DFT results

| Formula | Space group | Case | Method | Result |
|---|---|---|---|---|
| Ge3 Ti1 | Pm-3n | - | PET-OMat-S (machine-learned potential) | atomic volume 17.1 Å³ per atom |
| Cl1 Cu1 Mg1 P1 | I-4m2 | - | r²SCAN+rVV10 | electronic density of states near the Fermi level (within about 0.2 eV) 0.407 states/eV per atom |
| Hf2 O8 Ta1 Ti1 | P2/m | - | PBE | calculated density 8.153 g cm⁻³; avg. NN distance rNN 2.030 Å; lattice parameter a 4.809 Å; cell length b 3.139 Å; unit-cell parameter c 9.631 Å; cell angle beta (conventional cell) 90.61 degrees |
| C2 Mo1 Nb1 | P4/mmm | - | WC | atomic volume 10.6 Å³ per atom |
| Sr4ScNbO8 | C2/m | - | PBE | shortest Sr–X distance (X in the first shell) 2.399 Å; distance from Sr to its farthest first-shell neighbor 3.002 Å |
| Br1 Ge1 I2 Rb1 | Cm | - | PBEsol | average of the 12 shortest interatomic distances from the Rb site 4.118 Å |
| BaSrTiO4 | I4mm | - | GW (G0W0 from PBE) | calculated electronic band gap 3.66 eV |
| O6 Ru1 Sr2 Ti1 | P4/mmm | -0.75% (001) biaxial strain | LDA | electronic density of states near the Fermi level (within about 0.2 eV) 0.395 states/eV per atom |
| Au1 In2 Sb2 | P-1 | -0.75% (001) biaxial strain | PET-OMAD-S (machine-learned potential) | atomic volume 24.4 Å³ per atom |
| Pt1 S2 Se2 V1 | C2/m | uniaxially strained by +1% along [001] | PBE+D3(BJ) | electronic density of states near the Fermi level (within about 0.2 eV) 0.384 states/eV per atom; spin polarisation near the Fermi level 61.97 %; highest spin magnetic moment among all atomic sites 1.112 Bohr magnetons; strain energy per atom 0.579 meV/atom; σ_uniaxial (tensile > 0) 0.950 GPa |
| Ta4AlGeC2 | P-6m2 | - | AM05 | electronic density of states near the Fermi level (within about 0.2 eV) 0.358 states/eV per atom |
| Cr2O3 | R-3c | +1% biaxial strain in the (11-20) plane | r²SCAN | net magnetic moment μ 0.00 μB/atom |